Computed values

A (001) film of Cu2Al (about 8 Å thick ({0001} on the underlying hexagonal axes), with Ti for the outermost Al) was studied in DFT-PBEsol, where its electronic density of states near the Fermi level (within about 0.2 eV) equals 0.520 states/eV per atom.

The (101) surface of Mg4AgGa5 (space group P4/mmm) (8.9 Å film) was studied in r2SCAN-L, where its electronic density of states near the Fermi level (within about 0.2 eV) equals 0.449 states/eV per atom.

tetragonal Mo3Nb5 (space group P4/mmm, #123) was studied in DFT-PBEsol, where its electronic density of states near the Fermi level (within about 0.2 eV) equals 0.778 states/eV per atom, its G_VRH equals 75.36 GPa, its aggregate Young's modulus Y (VRH) equals 202.7 GPa, its elastic stiffness constant C11 equals 383.7 GPa, its elastic stiffness constant C12 equals 133.5 GPa and its elastic stiffness constant C13 equals 140.7 GPa.

A (100) slab of tetragonal La5SiTe4 (space group I4/m, #87) (d_slab = 10.0 Å) was studied in DFT-PBEsol (remark: doubtful), where its electronic density of states near the Fermi level (within about 0.2 eV) equals 0.530 states/eV per atom.

Within DFT-r2SCAN, a (001) slab of monoclinic GaMg2Ba2 (space group C2/c, #15) (d_slab = 11.2 Å) is found to have an electronic density of states near the Fermi level (within about 0.2 eV) of 0.737 states/eV per atom.

A (001) slab of tetragonal NiPd4Fe4 (space group I4/mmm, #139) (d_slab = 7.2 Å) was studied in HISS (remark: doubtful: the run may have ended in a false, metastable or unconverged electronic or spin state), where its electronic density of states near the Fermi level (within about 0.2 eV) equals 0.269 states/eV per atom and its spin polarization ratio near the Fermi energy equals -17.09 %.

Within DFT (LDA), a (11-20) slab of rhombohedral Ni4MgP2 (space group R-3m, #166) (d_slab = 9.4 Å) is found to have an electronic density of states near the Fermi level (within about 0.2 eV) of 0.676 states/eV per atom.

A (110) slab of gamma-nickel (d_slab = 6.1 Å) was studied in DFT-PBEsol, where its electronic density of states near the Fermi level (within about 0.2 eV) equals 1.760 states/eV per atom, its spin polarization ratio near the Fermi energy equals -79.64 % and its largest single-site spin moment (m_max) equals 0.745 μB.

Within DFT-HSE06, a (001) slab of orthorhombic Ru6V5Mg (space group Immm, #71) (d_slab = 12.6 Å) is found to have an electronic density of states near the Fermi level (within about 0.2 eV) of 0.537 states/eV per atom.

Within WC, the (001) surface of WNi8 (space group I4/mmm) (7.1 Å film) is found to have an electronic density of states near the Fermi level (within about 0.2 eV) of 1.597 states/eV per atom.

A (100) slab of orthorhombic AuNi2La2 (space group Cmmm, #65) (d_slab = 7.8 Å) was studied in r2SCAN+rVV10, where its electronic density of states near the Fermi level (within about 0.2 eV) equals 0.768 states/eV per atom.

A (110) slab of cubic PtRhMnMg (space group F-43m, #216) (d_slab = 6.5 Å) was studied in DFT-HSE06, where its electronic density of states near the Fermi level (within about 0.2 eV) equals 0.338 states/eV per atom, its spin polarization ratio near the Fermi energy equals -15.48 % and its largest single-site spin moment (m_max) equals 4.385 μB.

The (111) surface of Ni6In2N (space group Fm-3m) (17.3 Å film) was studied in DFT-r2SCAN, where its electronic density of states near the Fermi level (within about 0.2 eV) equals 0.674 states/eV per atom.

Within DFT-r2SCAN, a (010) slab of monoclinic In4Au5Co (space group Cm, #8) (d_slab = 6.6 Å) is found to have an electronic density of states near the Fermi level (within about 0.2 eV) of 0.394 states/eV per atom, a spin polarization ratio near the Fermi energy of -3.72 % and a largest single-site spin moment (m_max) of 1.974 μB.

Within DFT (LDA), a (100) slab of tetragonal Pt2TiScCa (space group I-4m2, #119) (d_slab = 13.1 Å) is found to have an electronic density of states near the Fermi level (within about 0.2 eV) of 1.050 states/eV per atom.

monoclinic Mo2TiHfN4 (space group C2/m, #12) was studied in HISS, where its electronic density of states near the Fermi level (within about 0.2 eV) equals 0.298 states/eV per atom.